formula, symmetry, case, method, remark, result
Ge₂SeTe(010) slab, Cm, film thickness 8.1 Å, LAK, doubtful: it includes the strain energy of another functional's geometry, surface energy 0.16 J/m2
CdI2-type hafnium disulfide, -, "Cu_Hf, substituted fraction x = 1/9", DFT-r2SCAN, "doubtful: the moment doesn't fit the electron count, so bands are partly filled on this k-mesh", net spin moment of the cell 2.111 μB; largest spin moment on one atom 0.509 μB
Au₃Ag₂Sn₃(101̄1) slab, P6₃/mcm, film thickness 11.2 Å, DFT-PBEsol, -, density of states within about 0.2 eV of the Fermi level 0.359 states/eV per atom
HfB2, P-3m1, "Sn substituting for Hf, 1 in 18", DFT-HSE06, -, substitution energy 7.49 eV
FePd2Au, P4/mmm, -, rMS-RPBEl, doubtful: it includes the strain energy of another functional's geometry, energy of formation -0.15 eV/atom
CdZn₅S₅Se, Cm, "As_S (site 1 of 5), substituted fraction x = 1/15", PBEsol+U, "doubtful: the moment doesn't fit the electron count, so bands are partly filled on this k-mesh", net spin moment of the cell 0.605 μB; largest spin moment on one atom 0.153 μB
Ta8Pt, I4/mmm, -, EAM (force field), -, bulk modulus 191 GPa
Ru₂CoNi₂Al₃, R3m, -, DFT-r2SCAN, -, density of states within about 0.4 eV of the Fermi level 0.520 states/eV per atom; spin polarisation near the Fermi level -37.95 %; largest spin moment on one atom 2.180 μB
Ag₂FeSnS₄, Pmn2₁, -, DFT-PBEsol, not the ground state, theoretical band gap 0.00 eV
YbNi4Au, F-43m, "neutral Yb vacancy, 24-atom cell", DFT-PBEsol, doubtful, density of states within about 0.4 eV of the Fermi level 2.900 states/eV per atom; net spin moment of the cell 1.365 μB
MgYAl, -, "(101̄0)-oriented slab, ~9 Å thick", DFT-PBEsol, -, lattice constant a 5.027 Å; lattice constant b 6.122 Å; mean distance to the nearest neighbour 2.949 Å; height between the outermost atoms 7.390 Å
ZnSnAsSb, Cc, "Hg_Zn, substituted fraction x = 1/8", MACE-MPA-0+D3(BJ) (machine-learned potential), -, substitution energy 0.69 eV
Pt₃In, P6₃/mmc, -, OFR2, -, density of states within about 0.2 eV of the Fermi level 0.853 states/eV per atom
CuGe₂As₃, Cm, -, DFT-r2SCAN, -, lattice constant a 6.879 Å; lattice constant b 11.84 Å; lattice constant c 3.971 Å
MgCuSb(101̄0) slab, P6₃mc, film thickness 3.7 Å, DFT-HSE06, doubtful: it includes the strain energy of another functional's geometry, surface energy 0.81 J/m2
Rh₇Pt, Fm3̄m, "Ag_Pt, substituted fraction x = 1/4", SevenNet-l3i5 (machine-learned potential), -, substitution energy 0.74 eV
V₃Fe₂(110) slab, P4/mmm, film thickness 8.1 Å, DFT-PBEsol, -, work function 4.63 eV
Ti₉InGa₂N₃, P3̄m1, -, DFT-PBEsol, -, density 5.861 g/cm³; mean distance to the nearest neighbour 2.212 Å; lattice constant a 5.802 Å; lattice constant c 7.065 Å; mean distance from In to its 12 nearest neighbours 2.916 Å; mean distance from Ga to its 12 nearest neighbours 2.886 Å
Ca2AuO2Br, R-3m, "(11-20) surface, 5.7 Å film", HISS+SOC, -, electron affinity 1.75 eV
Ca₂NiAgC, P4/mmm, -, DFT-HSE06, -, density of states within about 0.4 eV of the Fermi level 0.320 states/eV per atom; shear modulus (Hill average) 38.49 GPa; Young's modulus (Hill average) 97.23 GPa; elastic constant C11 126.8 GPa; elastic constant C12 20.94 GPa; elastic constant C13 21.13 GPa
Ga₅N₂P₂Sb(112̄0) slab, R3m, film thickness 3.6 Å, DFT-PBEsol, -, electron affinity 3.57 eV
InSbSe₃, -, "Ti_In in a sheet, substituted fraction x = 1/4", TPSS, doubtful: it includes the strain energy of another functional's geometry, substitution energy -1.25 eV
Si5Ge3Sn2, Cm, -, DFT-r2SCAN, -, theoretical widest gap near the Fermi level 0.298 eV; theoretical gap between filled and empty levels 0.298 eV
Fe3PtPd2, Pmmm, "(110) surface, 4.3 Å film", DFT-PBEsol, -, surface energy 1.98 J/m2
Ti₄Co₇Ge₆, Im3̄m, "Ga_Co (6-fold site), substituted fraction x = 1/14", DFT (LDA), -, density of states within about 0.4 eV of the Fermi level 0.914 states/eV per atom
NbSnPt₂S₈, C2/m, "Pt_S[0] (site 2 of 4), 24-atom supercell", TM, "doubtful: the average over energy may be far from the value at the Fermi level itself, and can even change the other way", density of states within about 0.4 eV of the Fermi level 0.224 states/eV per atom
PtTe₅, P2/m, -, DFT-HSE06, -, density of states within about 0.2 eV of the Fermi level 0.133 states/eV per atom
W₃MoN₄, Pmn2₁, "V_N[0] (next to 1 Mo and 5 W), 32-atom cell, μi = μi(pure element)", DFT-r2SCAN, -, defect formation energy -0.14 eV
Ta₃V₃Rh₂(101̄0) slab, R32, film thickness 8.0 Å, DFT-r2SCAN, -, surface energy 3.00 J/m2
CdAs2, Pna21, "(110) surface, 9.9 Å film", HISS, -, theoretical smallest direct gap 1.832 eV
La₂Rh₂Bi, -, "(100)-oriented slab, about 8 Å thick, orientation given in the ordered crystal's axes, with neodymium in place of the outermost lanthanum", DFT-PBEsol, -, mean distance to the nearest neighbour 2.692 Å; height between the outermost atoms 6.166 Å; distance from a replaced site to the nearest atom of the rest of the film 2.643 Å
Ti2PtNiCu2Al2, P-4m2, "Mn substituting for Ti, 1 in 8", DFT-r2SCAN, -, substitution energy 0.92 eV